Within SevenNet-l3i5 (machine-learned potential), a neutral Ti vacancy in rhombohedral Mg2TiSiO6 in R3, No. 146 (pure-element reservoirs, 40-atom supercell) is found to have a formation energy of 13.9 eV. Within LDA, the (001) face of sanmartinite (ZnWO4) (d_slab = 9.9 Å) is found to have an electron affinity of 5.1 eV. Within PBE+D3(BJ), monoclinic ordered Cd0.5Hg0.5Cl2 in C2/m, No. 12 is found to have an electron effective mass of 0.42 electron masses. The (10-10) surface of Zr2AlN in P63/mmc (14.0 Å film) was studied in LDA, where its work function equals 4.0 eV. A neutral P vacancy in hexagonal ordered TaAs0.5P0.5 in P-6m2, No. 187 (pure-element reservoirs, 36-atom supercell) was studied in r2SCAN+SOC (remark: doubtful: it includes the strain energy of another functional's geometry), where its formation energy equals 4.8 eV. GeSnSSe in R3m was studied in HSE06@PBE (remark: doubtful: the step to a band edge, which was taken from another method's bands, may not hold here), where its calculated band gap equals 0.0 eV. Within GGA-PBE, the monoclinic Hg3O2Cl2 (001) surface in P2_1/c, No. 14 (d_slab = 9.6 Å) (remark: doubtful: the cells may differ in a second way, such as a distortion that only some of them made, so their differences needn't come from the stated change) is found to have an ionization energy of 7.0 eV. Within r²SCAN, Mg2CdZnTe2O2 in Pm is found to have a mean distance from Te to its 4 nearest neighbours of 2.876 Å. Within GGA-PBEsol, the 3C-GaP (110) surface (d_slab = 3.9 Å) (remark: doubtful: it includes the strain energy of another functional's geometry) is found to have a surface energy of 0.7 J/m². Experimentally, the (110) surface of GaP (F-43m) has a surface energy of 1.5 J/m² (single crystal, (110) face, indentation bend fracture). the monoclinic InAlPAs (010) surface in Pm, No. 6 (d_slab = 14.3 Å) was studied in PBE0@PBE, where its electron affinity equals 3.8 eV. Within mBJ, a neutral N vacancy in w-BN (48-atom host supercell) is found to have a net spin moment of the cell of 1 μB and a largest spin moment on one atom of 0.433 μB. A neutral Zr-on-Ti antisite (site 2 of 3) in ZrTi3O8 in Cm (36-atom cell) was studied in GGA-PBEsol, where its mean outward shift of the defect site's first shell of neighbours equals 0.095 Å and its largest shift of a host atom equals 0.135 Å. the orthorhombic Pd2Zn (010) surface in Pnma, No. 62 (d_slab = 4.2 Å) was studied in PET-OMat-S (machine-learned potential), where its surface energy equals 1.3 J/m². Within GGA-PBE, the tetragonal FeGa3 (001) surface in P4_2/mnm, No. 136 (d_slab = 9.9 Å) (remark: doubtful) is found to have a work function of 4.5 eV. Within PBE+D3(BJ), vanadium incorporated on the W sublattice in 3R-WS2 in R3m, No. 160 (doped with 25% vanadium) is found to have a calculated widest gap near the Fermi level of 0.708 eV and a calculated gap between filled and empty levels of 0.000 eV. Experiment gives undoped WS2 (3R, R3m) an optical gap of 2.07 eV. Within optB88-vdW, a neutral Mo vacancy (site 1 of 2) in orthorhombic ordered W0.25Mo0.75Te2 in Imm2, No. 44 (pure-element reservoirs, 24-atom supercell) (remark: doubtful: it includes the strain energy of another functional's geometry) is found to have a formation energy of 2.7 eV. the tetragonal GaSb (100) surface in I-4m2, No. 119 (d_slab = 8.2 Å) was studied in GGA-PBEsol, where its work function equals 4.5 eV. In the lab, GaSb (F-43m) shows a work function of 4 eV (single crystal, (100) face, p-type). the rhombohedral PbCdSe2 (11-20) surface in R-3m, No. 166 (d_slab = 8.3 Å) was studied in PW91, where its ionization energy equals 4.9 eV. Within GGA-PBEsol, delta1-MoN is found to have a density of states at the Fermi level of 0.525 states/eV per atom and a mean Fermi velocity of 6.508 10⁵ m/s. Within GGA-PBE, a neutral W vacancy in W2MoSi6 in C222 (36-atom cell, from the pure elements) (remark: doubtful: it includes the strain energy of another functional's geometry) is found to have a formation energy of 2.1 eV. Within GGA-PBEsol, a neutral Hg vacancy in rhombohedral ordered Cd0.5Hg0.5Te in R3m, No. 160 (pure-element reservoirs, 28-atom supercell) is found to have a formation energy of 1.8 eV. P on a lattice site in a sheet of C (doped with 2.08% phosphorus) was studied in PW91, where its calculated gap between filled and empty levels equals 0.000 eV. the orthorhombic ordered Mg0.25Zn0.75O (010) surface in Amm2, No. 38 (d_slab = 11.7 Å) was studied in PBE+D3(BJ) (remark: doubtful: the cell's symmetry or starting geometry may have kept it from a lower structure), where its electron affinity equals 5.5 eV. Within GGA-PBE, the rhombohedral ordered InP0.5Sb0.5 (11-20) surface in R3m, No. 160 (d_slab = 6.7 Å) is found to have a mean distance to the nearest neighbour of 2.644 Å, a distance between the film's outermost nuclei of 5.280 Å and a shortest distance between two atoms of 2.544 Å.